Relaxed structures from a DFT study of the etch step (*Cl)(*SbH)GaCl2 → the surface without it + GaCl3(g) (GaCl3 leaving; once the site has reacted with 3 HCl) on bare GaSb(110)

They can include metastable forms and reference structures, such as a clean host or a free molecule. Learned potentials proposed many of the starting structures, and made any amorphous part.

A slab (30 Ga and 30 Sb atoms), relaxed in r2SCAN+rVV10 with the first 24 atoms held:
60
Lattice="12.9496 0 0 0 12.209 0 0 0 22.5" pbc="T T F"
Sb 2.157 4.775 6.002
Sb 6.475 4.777 6
Sb 10.793 4.775 6.002
Sb 2.159 10.876 6
Sb 6.475 10.875 6
Sb 10.791 10.876 6
Ga 0 3.484 6.759
Ga 4.317 3.487 6.758
Ga 8.633 3.487 6.758
Ga 0 9.585 6.756
Ga 4.316 9.586 6.758
Ga 8.633 9.586 6.758
Sb 0 1.48 8.437
Sb 4.318 1.482 8.436
Sb 8.632 1.482 8.436
Ga 2.156 6.043 8.356
Ga 6.475 6.041 8.355
Ga 10.794 6.043 8.356
Sb 0 7.59 8.443
Sb 4.316 7.584 8.438
Sb 8.634 7.584 8.438
Ga 2.16 12.147 8.351
Ga 6.475 12.145 8.352
Ga 10.789 12.147 8.351
Ga 0.002 3.033 10.587
Ga 4.318 3.035 10.587
Ga 8.632 3.033 10.587
Sb 2.159 4.577 10.587
Sb 6.476 4.577 10.587
Sb 10.792 4.575 10.586
Ga 0 9.143 10.592
Ga 4.317 9.14 10.588
Ga 8.633 9.14 10.586
Sb 2.16 10.685 10.587
Sb 6.475 10.685 10.589
Sb 10.791 10.685 10.585
Sb 0.001 1.479 12.737
Sb 4.319 1.482 12.738
Sb 8.633 1.48 12.738
Sb 0.001 7.584 12.738
Sb 4.317 7.586 12.738
Sb 8.634 7.581 12.734
Ga 2.16 6.041 12.82
Ga 6.473 6.041 12.821
Ga 10.794 6.04 12.817
Ga 2.162 12.149 12.82
Ga 6.475 12.146 12.824
Ga 10.791 12.147 12.819
Ga 0.001 3.484 14.415
Ga 4.319 3.485 14.417
Ga 8.635 3.485 14.417
Ga 4.315 9.586 14.419
Ga 8.633 9.585 14.413
Ga 12.947 9.588 14.416
Sb 2.16 4.773 15.174
Sb 6.477 4.774 15.176
Sb 10.793 4.776 15.174
Sb 2.157 10.877 15.171
Sb 6.475 10.875 15.173
Sb 10.789 10.877 15.172

A slab (1 Cl, 30 Ga, 1 H and 30 Sb atoms), relaxed in r2SCAN+rVV10 with the first 24 atoms held:
62
Lattice="12.9496 0 0 0 12.209 0 0 0 22.5" pbc="T T F"
Sb 2.157 4.775 6.002
Sb 6.475 4.777 6
Sb 10.793 4.775 6.002
Sb 2.159 10.876 6
Sb 6.475 10.875 6
Sb 10.791 10.876 6
Ga 0 3.484 6.759
Ga 4.317 3.487 6.758
Ga 8.633 3.487 6.758
Ga 0 9.585 6.756
Ga 4.316 9.586 6.758
Ga 8.633 9.586 6.758
Sb 0 1.48 8.437
Sb 4.318 1.482 8.436
Sb 8.632 1.482 8.436
Ga 2.156 6.043 8.356
Ga 6.475 6.041 8.355
Ga 10.794 6.043 8.356
Sb 0 7.59 8.443
Sb 4.316 7.584 8.438
Sb 8.634 7.584 8.438
Ga 2.16 12.147 8.351
Ga 6.475 12.145 8.352
Ga 10.789 12.147 8.351
Ga 0.01 3.025 10.596
Ga 4.301 3.023 10.593
Ga 8.639 3.036 10.582
Sb 2.159 4.577 10.585
Sb 6.467 4.559 10.556
Sb 10.799 4.567 10.585
Ga 0.003 9.13 10.596
Ga 4.312 9.148 10.59
Ga 8.634 9.15 10.587
Sb 2.151 10.687 10.588
Sb 6.473 10.696 10.603
Sb 10.803 10.68 10.58
Sb 8.644 1.442 12.708
Sb 4.299 1.519 12.749
Ga 6.459 6.117 12.698
Sb 0.01 7.565 12.738
Sb 8.648 7.586 12.737
Sb 0.016 1.49 12.76
Ga 2.156 5.996 12.844
Ga 10.798 6.032 12.81
Sb 4.279 7.601 12.751
Ga 2.18 12.145 12.825
Ga 10.819 12.134 12.813
Ga 6.43 12.158 12.851
Ga 8.829 3.389 14.417
Ga 0.005 9.578 14.406
Ga 4.306 9.611 14.437
Ga 8.619 9.598 14.408
Ga 0.035 3.487 14.463
Sb 6.434 4.436 14.762
Ga 4.082 3.06 14.884
Sb 2.152 4.814 15.22
Sb 10.837 4.809 15.21
Sb 2.139 10.888 15.186
Sb 6.476 10.886 15.196
Sb 10.792 10.864 15.161
H 6.613 5.508 16.074
Cl 4.279 1.754 16.643

A slab (2 Cl, 30 Ga, 2 H and 30 Sb atoms), relaxed in r2SCAN+rVV10 with the first 24 atoms held:
64
Lattice="12.9496 0 0 0 12.209 0 0 0 22.5" pbc="T T F"
Sb 2.157 4.775 6.002
Sb 6.475 4.777 6
Sb 10.793 4.775 6.002
Sb 2.159 10.876 6
Sb 6.475 10.875 6
Sb 10.791 10.876 6
Ga 0 3.484 6.759
Ga 4.317 3.487 6.758
Ga 8.633 3.487 6.758
Ga 0 9.585 6.756
Ga 4.316 9.586 6.758
Ga 8.633 9.586 6.758
Sb 0 1.48 8.437
Sb 4.318 1.482 8.436
Sb 8.632 1.482 8.436
Ga 2.156 6.043 8.356
Ga 6.475 6.041 8.355
Ga 10.794 6.043 8.356
Sb 0 7.59 8.443
Sb 4.316 7.584 8.438
Sb 8.634 7.584 8.438
Ga 2.16 12.147 8.351
Ga 6.475 12.145 8.352
Ga 10.789 12.147 8.351
Ga 0.006 2.998 10.6
Ga 4.286 3.035 10.591
Ga 8.655 3.04 10.591
Sb 2.136 4.574 10.582
Sb 6.47 4.558 10.562
Sb 10.818 4.566 10.583
Ga 0.006 9.115 10.613
Ga 4.295 9.156 10.58
Ga 8.655 9.161 10.574
Sb 2.141 10.692 10.6
Sb 6.475 10.679 10.571
Sb 10.816 10.688 10.595
Ga 6.437 0.063 12.696
Sb 8.685 1.475 12.745
Ga 6.457 6.104 12.722
Sb 4.238 7.543 12.696
Sb 8.68 7.533 12.68
Sb 4.265 1.547 12.762
Sb 0.018 1.564 12.796
Sb 0.017 7.564 12.77
Ga 2.136 12.172 12.826
Ga 10.869 12.159 12.822
Ga 2.124 5.915 12.89
Ga 10.831 5.968 12.852
Ga 4.033 9.478 14.416
Ga 8.88 9.466 14.392
Ga 0.007 9.584 14.45
Ga 8.851 3.434 14.47
Sb 6.465 10.538 14.739
Sb 6.431 4.439 14.782
Ga 4.072 3.068 14.934
Ga 0.027 3.187 14.913
Sb 10.876 4.811 15.243
Sb 10.83 10.935 15.234
Sb 2.126 4.783 15.258
Sb 2.098 10.968 15.256
H 6.602 5.531 16.079
H 6.493 11.584 16.075
Cl 12.911 1.673 16.544
Cl 4.397 1.655 16.595

A slab (1 Cl, 30 Ga, 1 H and 30 Sb atoms), relaxed in r2SCAN+rVV10 with the first 24 atoms held:
62
Lattice="12.9496 0 0 0 12.209 0 0 0 25" pbc="T T F"
Sb 2.157 4.775 6.002
Sb 6.475 4.777 6
Sb 10.793 4.775 6.002
Sb 2.159 10.876 6
Sb 6.475 10.875 6.001
Sb 10.791 10.876 6
Ga 0 3.484 6.759
Ga 4.317 3.487 6.758
Ga 8.633 3.487 6.758
Ga 0 9.585 6.756
Ga 4.316 9.586 6.758
Ga 8.633 9.586 6.758
Sb 0 1.48 8.437
Sb 4.318 1.482 8.436
Sb 8.632 1.482 8.436
Ga 2.156 6.043 8.356
Ga 6.475 6.041 8.355
Ga 10.794 6.043 8.356
Sb 0 7.59 8.443
Sb 4.316 7.584 8.438
Sb 8.634 7.584 8.438
Ga 2.16 12.147 8.351
Ga 6.475 12.145 8.352
Ga 10.789 12.147 8.351
Ga 0.01 3.025 10.596
Ga 4.301 3.023 10.593
Ga 8.639 3.036 10.582
Sb 2.159 4.577 10.585
Sb 6.467 4.559 10.556
Sb 10.799 4.567 10.585
Ga 0.003 9.13 10.596
Ga 4.312 9.148 10.59
Ga 8.634 9.15 10.587
Sb 2.151 10.687 10.588
Sb 6.473 10.696 10.603
Sb 10.803 10.68 10.58
Sb 8.644 1.442 12.708
Sb 4.299 1.519 12.749
Ga 6.459 6.117 12.698
Sb 0.01 7.565 12.738
Sb 8.648 7.586 12.737
Sb 0.016 1.49 12.76
Ga 2.156 5.996 12.844
Ga 10.798 6.032 12.81
Sb 4.279 7.601 12.751
Ga 2.18 12.145 12.825
Ga 10.819 12.134 12.813
Ga 6.43 12.158 12.851
Ga 8.829 3.389 14.417
Ga 0.005 9.578 14.406
Ga 4.306 9.611 14.437
Ga 8.619 9.598 14.408
Ga 0.035 3.487 14.463
Sb 6.434 4.436 14.761
Ga 4.082 3.06 14.884
Sb 2.152 4.813 15.22
Sb 10.837 4.808 15.21
Sb 2.139 10.888 15.186
Sb 6.476 10.886 15.196
Sb 10.792 10.864 15.161
H 6.613 5.508 16.074
Cl 4.279 1.754 16.643

A slab (2 Cl, 30 Ga, 2 H and 30 Sb atoms), relaxed in r2SCAN+rVV10 with the first 24 atoms held:
64
Lattice="12.9496 0 0 0 12.209 0 0 0 25" pbc="T T F"
Sb 2.157 4.775 6.002
Sb 6.475 4.777 6
Sb 10.793 4.775 6.002
Sb 2.159 10.876 6
Sb 6.475 10.875 6.001
Sb 10.791 10.876 6
Ga 0 3.484 6.759
Ga 4.317 3.487 6.758
Ga 8.633 3.487 6.758
Ga 0 9.585 6.756
Ga 4.316 9.586 6.758
Ga 8.633 9.586 6.758
Sb 0 1.48 8.437
Sb 4.318 1.482 8.436
Sb 8.632 1.482 8.436
Ga 2.156 6.043 8.356
Ga 6.475 6.041 8.355
Ga 10.794 6.043 8.356
Sb 0 7.59 8.443
Sb 4.316 7.584 8.438
Sb 8.634 7.584 8.438
Ga 2.16 12.147 8.351
Ga 6.475 12.145 8.352
Ga 10.789 12.147 8.351
Sb 2.199 4.528 10.54
Sb 6.434 4.529 10.54
Ga 0.008 3.036 10.591
Ga 8.625 3.037 10.59
Sb 10.792 4.56 10.582
Ga 8.616 9.149 10.587
Ga 0.016 9.152 10.592
Ga 4.317 9.174 10.567
Sb 2.166 10.721 10.61
Sb 6.468 10.72 10.612
Sb 10.79 10.667 10.571
Ga 4.317 2.899 10.677
Sb 0.033 1.408 12.698
Sb 8.601 1.409 12.697
Ga 2.185 6.097 12.66
Ga 6.447 6.098 12.66
Sb 4.316 7.644 12.743
Sb 8.637 7.58 12.74
Sb 12.946 7.581 12.742
Ga 2.336 0.019 12.836
Ga 6.298 0.018 12.839
Ga 10.792 6.026 12.798
Ga 10.792 12.116 12.796
Sb 4.317 1.76 13.03
Ga 8.798 3.327 14.417
Ga 12.785 3.326 14.417
Ga 0.024 9.605 14.406
Ga 8.606 9.602 14.404
Ga 4.314 9.631 14.464
Sb 2.098 4.615 14.885
Sb 6.536 4.616 14.886
Sb 10.792 4.79 15.216
Sb 2.152 10.912 15.181
Sb 6.48 10.91 15.181
Sb 10.789 10.861 15.15
H 1.495 5.823 15.931
H 7.138 5.823 15.932
Ga 4.318 3.944 16.227
Cl 4.316 1.882 16.879
Cl 4.317 5.378 17.868

A slab (3 Cl, 30 Ga, 3 H and 30 Sb atoms), relaxed in r2SCAN+rVV10 with the first 24 atoms held:
66
Lattice="12.9496 0 0 0 12.209 0 0 0 25" pbc="T T F"
Sb 2.157 4.775 6.002
Sb 6.475 4.777 6
Sb 10.793 4.775 6.002
Sb 2.159 10.876 6
Sb 6.475 10.875 6.001
Sb 10.791 10.876 6
Ga 0 3.484 6.759
Ga 4.317 3.487 6.758
Ga 8.633 3.487 6.758
Ga 0 9.585 6.756
Ga 4.316 9.586 6.758
Ga 8.633 9.586 6.758
Sb 0 1.48 8.437
Sb 4.318 1.482 8.436
Sb 8.632 1.482 8.436
Ga 2.156 6.043 8.356
Ga 6.475 6.041 8.355
Ga 10.794 6.043 8.356
Sb 0 7.59 8.443
Sb 4.316 7.584 8.438
Sb 8.634 7.584 8.438
Ga 2.16 12.147 8.351
Ga 6.475 12.145 8.352
Ga 10.789 12.147 8.351
Sb 2.185 4.534 10.548
Ga 0.009 3.022 10.598
Ga 8.625 3.046 10.591
Sb 6.435 4.541 10.559
Sb 10.802 4.554 10.578
Ga 0.029 9.137 10.609
Ga 8.628 9.149 10.587
Ga 4.301 9.178 10.552
Sb 2.161 10.726 10.611
Sb 6.467 10.705 10.583
Sb 10.802 10.666 10.582
Ga 4.307 2.919 10.655
Ga 6.293 0.099 12.715
Sb 0.049 1.41 12.719
Sb 8.613 1.435 12.716
Ga 2.223 6.077 12.693
Ga 6.394 6.101 12.701
Sb 8.644 7.533 12.717
Sb 4.298 7.69 12.715
Ga 10.822 6.009 12.796
Sb 0.021 7.572 12.773
Ga 10.797 12.126 12.804
Ga 2.335 12.188 12.864
Sb 4.288 1.773 12.996
Ga 12.824 3.339 14.439
Ga 8.771 3.365 14.439
Ga 8.787 9.504 14.409
Ga 0.059 9.597 14.446
Sb 6.415 10.585 14.758
Sb 2.155 4.597 14.946
Sb 6.495 4.627 14.943
Ga 4.086 9.189 14.89
Sb 10.805 4.79 15.219
Sb 2.15 10.935 15.217
Sb 10.832 10.885 15.187
H 1.566 5.782 16.021
H 7.084 5.813 16.015
H 6.637 11.599 16.103
Ga 4.334 3.714 16.274
Cl 4.414 1.552 16.549
Cl 4.264 7.689 16.488
Cl 4.316 4.652 18.216

A slab (3 Cl, 30 Ga, 3 H and 30 Sb atoms), relaxed in r2SCAN+rVV10 with the first 24 atoms held:
66
Lattice="12.9496 0 0 0 12.209 0 0 0 25" pbc="T T F"
Sb 2.157 4.775 6.002
Sb 6.475 4.777 6
Sb 10.793 4.775 6.002
Sb 2.159 10.876 6
Sb 6.475 10.875 6
Sb 10.791 10.876 6
Ga 0 3.484 6.759
Ga 4.317 3.487 6.758
Ga 8.633 3.487 6.758
Ga 0 9.585 6.756
Ga 4.316 9.586 6.758
Ga 8.633 9.586 6.758
Sb 0 1.48 8.437
Sb 4.318 1.482 8.436
Sb 8.632 1.482 8.436
Ga 2.156 6.043 8.356
Ga 6.475 6.041 8.355
Ga 10.794 6.043 8.356
Sb 0 7.59 8.443
Sb 4.316 7.584 8.438
Sb 8.634 7.584 8.438
Ga 2.16 12.147 8.351
Ga 6.475 12.145 8.352
Ga 10.789 12.147 8.351
Sb 2.197 4.512 10.534
Sb 6.458 4.532 10.549
Ga 4.345 9.193 10.547
Ga 8.621 3.005 10.601
Ga 12.929 3.033 10.598
Sb 10.77 4.56 10.584
Ga 8.613 9.14 10.594
Ga 12.94 9.155 10.589
Sb 2.16 10.697 10.582
Sb 6.483 10.736 10.613
Sb 10.773 10.68 10.588
Ga 4.342 2.91 10.677
Ga 2.265 6.134 12.612
Ga 2.28 0.147 12.667
Sb 12.925 1.484 12.734
Sb 12.933 7.504 12.697
Sb 4.444 7.592 12.669
Sb 8.647 7.564 12.735
Ga 6.306 0.056 12.82
Sb 8.586 1.473 12.775
Ga 6.538 5.945 12.787
Ga 10.772 12.154 12.805
Ga 10.762 5.951 12.856
Sb 4.304 1.78 13.044
Ga 12.735 9.446 14.405
Ga 4.548 9.494 14.435
Ga 8.608 9.571 14.409
Ga 8.586 3.489 14.456
Ga 12.757 3.259 14.658
Sb 2.153 10.58 14.711
Sb 2.026 4.692 14.856
Sb 6.282 4.568 15.05
Sb 10.707 4.763 15.245
Sb 10.746 10.894 15.197
Sb 6.525 10.952 15.206
H 7.125 5.845 15.853
H 1.381 5.912 15.866
H 2.13 11.528 16.114
Cl 0.497 1.969 16.626
Cl 4.054 1.457 16.752
Ga 2.594 3.042 16.838
Cl 2.562 4.102 18.702

A slab (29 Ga, 3 H and 30 Sb atoms), relaxed in r2SCAN+rVV10 with the first 24 atoms held:
62
Lattice="12.9496 0 0 0 12.209 0 0 0 25" pbc="T T F"
Sb 2.157 4.775 6.002
Sb 6.475 4.777 6
Sb 10.793 4.775 6.002
Sb 2.159 10.876 6
Sb 6.475 10.875 6.001
Sb 10.791 10.876 6
Ga 0 3.484 6.759
Ga 4.317 3.487 6.758
Ga 8.633 3.487 6.758
Ga 0 9.585 6.756
Ga 4.316 9.586 6.758
Ga 8.633 9.586 6.758
Sb 0 1.48 8.437
Sb 4.318 1.482 8.436
Sb 8.632 1.482 8.436
Ga 2.156 6.043 8.356
Ga 6.475 6.041 8.355
Ga 10.794 6.043 8.356
Sb 0 7.59 8.443
Sb 4.316 7.584 8.438
Sb 8.634 7.584 8.438
Ga 2.16 12.147 8.351
Ga 6.475 12.145 8.352
Ga 10.789 12.147 8.351
Ga 0.002 3.044 10.587
Ga 8.626 3.014 10.595
Sb 2.194 4.542 10.564
Sb 6.457 4.528 10.55
Sb 10.779 4.561 10.579
Ga 8.617 9.15 10.586
Ga 4.335 9.157 10.574
Ga 12.945 9.162 10.58
Sb 2.168 10.689 10.566
Sb 6.474 10.716 10.609
Sb 10.781 10.687 10.586
Ga 4.324 2.922 10.685
Ga 2.305 0.145 12.635
Sb 0.007 1.494 12.744
Sb 0.005 7.525 12.676
Sb 4.345 7.513 12.678
Sb 8.613 7.571 12.721
Ga 6.321 0.048 12.796
Sb 8.602 1.471 12.759
Ga 2.169 5.969 12.809
Ga 6.504 5.952 12.783
Ga 10.767 6.021 12.807
Ga 10.79 12.174 12.794
Sb 4.327 1.764 13.054
Ga 8.667 3.506 14.409
Ga 12.912 3.52 14.401
Ga 4.562 9.441 14.395
Ga 12.729 9.451 14.39
Ga 8.609 9.571 14.402
Sb 2.17 10.569 14.674
Sb 2.251 4.574 15.074
Sb 6.369 4.557 15.05
Sb 10.787 4.79 15.185
Sb 6.509 10.932 15.181
Sb 10.744 10.901 15.182
H 1.402 5.868 15.848
H 7.208 5.852 15.832
H 2.172 11.57 16.049
